DFT results

Compound, Space group, Functional, Result, expt.
YNiH3, Cmcm, r2SCAN meta-GGA, mass per unit volume 5.38 g/cc; decomposition energy (negative if stable) 5 meV per atom; cohesive energy 3.72 eV per atom; N(E_F) 0.18 per eV per atom, -
NaSrP, "F4̄3m, no. 216", r2SCAN meta-GGA, mass per unit volume 2.70 g/cc; decomposition energy (negative if stable) 17 meV per atom; cohesive energy 3.06 eV per atom, -
ZrTi2Ga4, I4/mmm, r2SCAN meta-GGA, mass per unit volume 6.68 g/cc; decomposition energy (negative if stable) -6 meV per atom; cohesive energy 4.35 eV per atom; N(E_F) 0.61 per eV per atom, -
Bi2GeTe4, R-3m, r2SCAN+rVV10, mass per unit volume 7.31 g/cc; decomposition energy (negative if stable) 22 meV per atom; cohesive energy 2.93 eV per atom, "density 7.512 g/cm³ (trigonal, X-ray density)"
Nb₃S₂, "I4/mmm, no. 139", r2SCAN+rVV10, mass per unit volume 6.61 g/cc; decomposition energy (negative if stable) 69 meV per atom; cohesive energy 6.18 eV per atom; N(E_F) 0.41 per eV per atom, -
Ba2MnO4, I4/mmm, r2SCAN meta-GGA, mass per unit volume 6.33 g/cc, -
Sr₂La₂O₅, "Cmcm, no. 63", r2SCAN meta-GGA, mass per unit volume 5.62 g/cc; decomposition energy (negative if stable) 57 meV per atom; cohesive energy 6.16 eV per atom, -
ordered Mg₀.₂₅Zn₀.₇₅Se, "P4̄3m, no. 215", r2SCAN meta-GGA, mass per unit volume 4.72 g/cc; decomposition energy (negative if stable) 14 meV per atom; cohesive energy 3.02 eV per atom, -